hydroxylated α-cristobalite SiO₂(101) with 4.9 single silanols per nm², reaction O-WCl4* + SiH4 → O-WHCl3* + SiH3Cl (ligand swap with a co-reactant; following O-H* + WCl5 → O-WCl4* + HCl; the grafted W is bonded to one O and one OH of the surface), 1.63 nm² supercell by rev-vdW-DF2//r²SCAN+rVV10 (remark: not checked against measurements) => adsorption energy of the reactant before it reacts (negative values mean binding) -0.28 eV, ΔE_rxn from the separated reactants to the separated products 0.29 eV, E_rxn at the most stable site found (separated products vs. separated reactants) 0.26 eV, E(adsorbed products) − E(separated reactants), before desorption -0.04 eV, energy of desorption of the gaseous product 0.34 eV
clean Si(001) 2×1, reaction SiH2Cl2(g) → SiHCl2* + H* (dissociative adsorption; SiHCl2 goes to the Si atom and H to the Ga atom) at the two atoms of one dimer (bare Si and bare Ga), 2.36 nm² supercell by HSE06-D3(BJ)//r²SCAN+rVV10 (remark: not checked against measurements) => adsorption energy of the reactant before it reacts (negative values mean binding) -0.68 eV, reaction energy relative to the separated reactants -1.66 eV
hydroxylated monoclinic ZrO₂(1̄11) with 4.5×10¹⁴ cm⁻² bridging OH groups, reaction OH* + EtSH → SEt* + H2O (surface group's replacement), 1.33 nm² supercell by rev-vdW-DF2//r²SCAN+rVV10 (remark: not checked against measurements) => adsorption energy of the reactant before it reacts (negative values mean binding) -0.81 eV
fluorinated bixbyite In2O3(111), with 3.4 F per nm², ligand transfer F* + HCl → Cl* + HF, which hands Cl to a top In atom (originally bonded to 3 O and 3 F), 1.78 nm² cell by rev-vdW-DF2//r²SCAN+rVV10 (remark: not checked against measurements) => ΔE_ads before reaction (negative if bound) -0.17 eV, ΔE_rxn (separated reactants → separated products) -0.37 eV, energy of the adsorbed products relative to the separated reactants, before desorption -1.28 eV, ΔE_des of the gaseous product 0.91 eV
Si(111) with one H on each top Si atom, etch step (*Si)GeH(OH)2 + HF(g) → *SiH + GeHF(OH)2(g) (HF breaking the last Ge-Si back bond), 1.15 nm² supercell by RPBE//r²SCAN+rVV10 (remark: not checked against measurements) => ΔE_ads before reaction (negative if bound) -0.25 eV, ΔE_rxn (separated reactants → separated products) -0.53 eV, energy of the adsorbed products relative to the separated reactants, before desorption -0.37 eV, ΔE_des of the gaseous product -0.16 eV
Si(001)-(2×1) with its surface layer replaced by Ge, otherwise H-covered, reaction B2H6(g) → BH3* + BH3(g) (dissociative adsorption) at the two atoms of one dimer (bare Ge and bare Ge), 2.36 nm² supercell by r²SCAN+rVV10 (remark: not checked against measurements) => adsorption energy of the reactant before it reacts (negative values mean binding) -0.34 eV, ΔE_rxn from the separated reactants to the separated products 0.52 eV
clean Si(001)-(2×1) with a subsurface C atom under the reaction site, reaction PH3(g) → PH2* + H* (dissociative adsorption) at the two atoms of one dimer (bare Si and bare Si), 2.36 nm² supercell by HSE06-D3(BJ)//r²SCAN+rVV10 (remark: not checked against measurements; the adsorbed state is at another site) => adsorption energy of the reactant before it reacts (negative values mean binding) -1.37 eV
amorphous Si3N4 with 4.3 NH2 and 4.3 NH per nm², etch step (*N)2(*NH)Si(NH2) + H2O(g) → (*N)2(*NH)Si(OH) + NH3(g) (H2O replacing NH2), at the Si that starts bonded to N at 1.71, N at 1.71, N at 1.81 and N at 1.85 Å, whose 1.71 Å bond breaks, 1.16 nm² cell by rev-vdW-DF2//r²SCAN+rVV10 (remark: not checked against measurements; one patch of a glass that a learned potential made; one site of one small amorphous model; the surface is metastable, as it has a lower form) => ΔE_ads prior to reaction (< 0 when bound) -0.44 eV, reaction energy E_rxn (separated reactants to separated products, best of the sites sampled) -0.61 eV
amorphous Al₂O₃ with an OH coverage of 7.2 nm⁻², etch step *Al + *OH + HBr(g) → *Al-Br + H2O(g) (HBr turning OH into H2O), 1.11 nm² supercell by RPBE//r²SCAN+rVV10 (remark: not checked against measurements; one patch of a glass that a learned potential made; the surface is metastable, as it has a lower form) => ΔE_ads before reaction (negative if bound) -0.03 eV, reaction energy ΔE = E(separated products) − E(separated reactants), best site found -0.50 eV
GaF₃(011̄2) (5-fold-coordinated site), ligand transfer F* + SiCl2(CH3)2 → Cl* + SiFCl(CH3)2, which hands Cl to a top Ga atom (originally bonded to 5 F), 2.01 nm² supercell by HSE06-D3(BJ)//r²SCAN+rVV10 (remark: not checked against measurements) => ΔE_ads before reaction (negative if bound) -0.99 eV, energy of the adsorbed products relative to the separated reactants, before desorption -1.43 eV
Ge(111) surface with H termination, reaction GeH3(g) + H* → GeH4(g) (abstraction by a radical) at a surface Ge atom, 1.25 nm² supercell by HSE06-D3(BJ)//r²SCAN+rVV10 with a CCSD(T) cluster correction (remark: not checked against measurements) => adsorption energy of the reactant before it reacts (negative values mean binding) -0.22 eV, ΔE_rxn from the separated reactants to the separated products -0.58 eV, E(adsorbed products) − E(separated reactants), before desorption -0.77 eV, energy of desorption of the gaseous product 0.19 eV
hydroxylated monoclinic HfO2(-111), with 2.3 terminal OH and 2.3 bridging OH per nm², reaction O-H* + ZnEt2 → O-ZnEt* + C2H6 (first ligand exchange), 1.31 nm² cell by HSE06-D3(BJ)//r²SCAN+rVV10 (remark: not checked against measurements) => adsorption energy of the reactant before it reacts (negative values mean binding) -1.62 eV, ΔE_rxn from the separated reactants to the separated products -1.50 eV, E_rxn at the most stable site found (separated products vs. separated reactants) -1.83 eV, E(adsorbed products) − E(separated reactants), before desorption -1.92 eV, energy of desorption of the gaseous product 0.42 eV